First-principles data

L12 TaRh3 (Pm-3m)
functional: PBEsol
300 K nanowire resistivity for a square cross section 8 nm on a side: 19.9 uOhm cm

PPtSr (P-6m2)
functional: PBEsol
300 K nanowire resistivity for a square cross section 8 nm on a side: 27.5 uOhm cm

AlPPd5 (P4/mmm)
functional: PBEsol
300 K nanowire resistivity for a square cross section 8 nm on a side: 41.4 uOhm cm

CuScSn (P6_3mc)
functional: PBEsol
300 K nanowire resistivity for a square cross section 8 nm on a side: 50.6 uOhm cm

In2Se2Ta (R3m)
functional: PBEsol
300 K nanowire resistivity for a square cross section 8 nm on a side: 41.6 uOhm cm

CuSb3Zr2 (P-4m2)
functional: PBEsol
300 K nanowire resistivity for a square cross section 8 nm on a side: 54.3 uOhm cm

Ga2Si2Y (P-3m1)
functional: PBEsol
300 K nanowire resistivity for a square cross section 8 nm on a side: 23.6 uOhm cm

NaRhH3 (Pm-3m)
functional: PBEsol
300 K nanowire resistivity for a square cross section 8 nm on a side: 4.4 uOhm cm

GeLaLiSn (Cmcm)
functional: PBEsol
300 K nanowire resistivity for a square cross section 8 nm on a side: 40.4 uOhm cm

BiNiZr (F-43m)
functional: PBEsol
300 K nanowire resistivity for a square cross section 8 nm on a side: 59.7 uOhm cm

Cu2Sb (dicopper antimonide) (P4/nmm)
functional: PBEsol
300 K nanowire resistivity for a square cross section 8 nm on a side: 21.1 uOhm cm

In4LuMgPd (P4/mmm)
functional: PBEsol
300 K nanowire resistivity for a square cross section 8 nm on a side: 25.9 uOhm cm